Simulation summary

Calculations on a missing O atom next to a W dopant on a Hf site (VO–WHf) in ordered Hf0.5Zr0.5O2 [Pc] (atomically ordered alloy, global-minimum geometry for each charge state q) with DFT (r2SCAN) (remark: the supercell may bias an open shell's anisotropy; not checked against measurements) yield a rate of change of the formation energy with equibiaxial tensile strain in (001), charge +3, Fermi level at the top of the valence band of -38 meV/% and a dE_f/dε (uniaxial stress ∥ [100], tensile ε > 0, q = +3, EF = E_VBM) of -69 meV/%.